Calculated properties

| Crystal | Symmetry | Method | Result |
|---|---|---|---|
| MnScInSe$_{3}$ (manganese scandium indium selenide) | No. 63 | r2SCAN+rVV10 | c-axis electron effective mass 1.0 m₀; electron effective mass along a 1.6 m₀; electron m* (∥ b) 1.8 m₀ |
| K$_{2}$LiInAs$_{2}$ (potassium lithium indium arsenide) | No. 64 | r2SCAN+rVV10 | electron effective mass along a 0.16 m₀; c-axis electron effective mass 0.18 m₀; electron m* (∥ b) 0.18 m₀ |